Computed values

## antiperovskite Ti3AlC, +2.4% (001) biaxial strain, out-of-plane dimension fixed
hybrid DFT (HSE06) results
DOS near EF (about ±0.2 eV): 0.473 states/eV per atom
strain energy per atom: 21.02 meV/atom
average in-plane stress (tensile positive): 9.166 GPa

## LuO2 in P-1
DFT (PBEsol) results
DOS near EF (about ±0.2 eV): 0.454 states/eV per atom

## FeCd2Ag in P4/mmm, +3% biaxial strain in the (001) plane
r2SCAN-L results
DOS near EF (about ±0.2 eV): 0.555 states/eV per atom
average Fermi velocity: 5.399 10⁵ m/s
near-EF spin polarization: -44.95 %
maximum site-projected spin moment: 2.829 Bohr magnetons
average in-plane stress (tensile positive): 1.233 GPa

## BaCaIrAgN in Imma, under biaxial strain of -0.5% in the (001) plane
DFT (r2SCAN) results
DOS near EF (about ±0.2 eV): 0.406 states/eV per atom
strain energy per atom: 0.704 meV/atom
average in-plane stress (tensile positive): -1.026 GPa

## MgSc2In in Pmmm
MS-B86bl results
DOS near EF (about ±0.2 eV): 0.878 states/eV per atom

## Zr4AlN3 in Pm-3m
DFT (r2SCAN) results
DOS near EF (about ±0.2 eV): 0.352 states/eV per atom

## PtPd2Au in P4/mmm, on the lattice of PtPd2Cu
HSEsol results
DOS near EF (about ±0.2 eV): 0.745 states/eV per atom
average Fermi velocity: 4.836 10⁵ m/s

## Cu2SiSe3 in Imm2
DFT (PBEsol) results
DOS near EF (about ±0.2 eV): 0.106 states/eV per atom

## LaZnAs in P3m1, at the lattice parameters of LaAuAs
DFT (PBEsol) results
DOS near EF (about ±0.2 eV): 0.235 states/eV per atom
average Fermi velocity: 3.599 10⁵ m/s
Drude plasma energy ħω_p averaged over directions: 2.034 eV
in-plane Drude plasma frequency: 2.102 eV
ħω_p,c: 1.891 eV
(ρλ)_avg over directions: 67.11 10⁻¹⁶ Ω m²

## ZrRh3 in Pm-3m, at the lattice parameters of TiRh3
vdW-DF3-opt2 results
DOS near EF (about ±0.2 eV): 0.793 states/eV per atom
average Fermi velocity: 4.832 10⁵ m/s

## ZrNb2W3 in P4/mmm, at the lattice parameters of MoNb2W3
SCAN+rVV10 results
DOS near EF (about ±0.2 eV): 0.870 states/eV per atom

## Co4HfNbSi4 in Cmmm, uniaxial [100] strain of +0.8%
v2-sregTM results
DOS near EF (about ±0.2 eV): 0.454 states/eV per atom

## Pd3Si2 in R-3m
hybrid DFT (HSE06) results
DOS near EF (about ±0.2 eV): 0.306 states/eV per atom

## Gd3ScC in Pm-3m
DFT (r2SCAN) results
DOS near EF (about ±0.2 eV): 1.072 states/eV per atom
near-EF spin polarization: 36.56 %
modulus of rigidity (Hill average): 32.03 GPa
E_Hill: 82.23 GPa
elastic modulus C11: 114.2 GPa
elastic modulus C12: 37.88 GPa

## titanium diarsenide in P6422
hybrid DFT (HSE06) results
remark: doubtful
DOS near EF (about ±0.2 eV): 0.417 states/eV per atom

## Sc3CuIn2Al3 in P-62m
DFT (PBEsol) results
DOS near EF (about ±0.2 eV): 0.525 states/eV per atom
modulus of rigidity (Hill average): 46.40 GPa
E_Hill: 118.2 GPa
elastic modulus C11: 130.3 GPa
elastic modulus C12: 63.79 GPa
elastic modulus C13: 65.89 GPa

## V6AlSn in Pm-3
r2SCAN+rVV10 results
DOS near EF (about ±0.2 eV): 1.704 states/eV per atom

## MgGa3 in I4/mmm
r2SCAN+D3(BJ) results
DOS near EF (about ±0.2 eV): 0.326 states/eV per atom
average Fermi velocity: 13.49 10⁵ m/s

## LaGa3 in Pmmn
HSE12s results
DOS near EF (about ±0.2 eV): 0.219 states/eV per atom

## MgZnAl in P-62m
r2SCAN-L results
DOS near EF (about ±0.2 eV): 0.343 states/eV per atom

## In2B2N3As in Pmm2
hybrid DFT (HSE06) results
DOS near EF (about ±0.2 eV): 0.168 states/eV per atom

## NbCo4Al in F-43m, +1.5% strain along the [001] axis, no transverse cell relaxation
LAK results
DOS near EF (about ±0.2 eV): 1.154 states/eV per atom

## Nb3Ru in Fm-3m, under 10 GPa pressure
DFT (PBEsol) results
DOS near EF (about ±0.2 eV): 0.515 states/eV per atom
average Fermi velocity: 5.797 10⁵ m/s

## Ru2Co3Ag in P4/mmm
DFT (r2SCAN) results
remark: doubtful
DOS near EF (about ±0.2 eV): 0.980 states/eV per atom

## V2Ta3 in R-3m
LDA+SOC results
DOS near EF (about ±0.2 eV): 1.514 states/eV per atom

## CaYAg2Ga4 in Amm2
DFT (LDA) results
DOS near EF (about ±0.2 eV): 0.330 states/eV per atom

## Nb3Rh in Pm-3n, under biaxial strain of -0.75% in the (001) plane
hybrid DFT (HSE06) results
DOS near EF (about ±0.2 eV): 0.392 states/eV per atom
strain energy per atom: 2.933 meV/atom
average in-plane stress (tensile positive): -3.771 GPa

## Mg3Rh2Cu in P4/mmm
vdW-DF2 results
DOS near EF (about ±0.2 eV): 0.370 states/eV per atom
modulus of rigidity (Hill average): 41.01 GPa
E_Hill: 105.9 GPa
elastic modulus C11: 123.1 GPa
elastic modulus C12: 72.95 GPa
elastic modulus C13: 58.55 GPa

## W2Ta in Cmcm
hybrid DFT (HSE06) results
DOS near EF (about ±0.2 eV): 0.368 states/eV per atom

## FeNi2ZnN in P4/mmm
DFT (r2SCAN) results
remark: doubtful: two programs disagree under PBEsol
DOS near EF (about ±0.2 eV): 0.460 states/eV per atom
near-EF spin polarization: -24.11 %

## rhodium in R-3m
hybrid DFT (HSE06) results
DOS near EF (about ±0.2 eV): 0.967 states/eV per atom
average Fermi velocity: 5.659 10⁵ m/s

## TaVGa in Imma, under biaxial strain of +1% in the (100) plane
DFT (PBEsol) results
DOS near EF (about ±0.2 eV): 0.753 states/eV per atom
strain energy per atom: 2.975 meV/atom
average in-plane stress (tensile positive): 3.229 GPa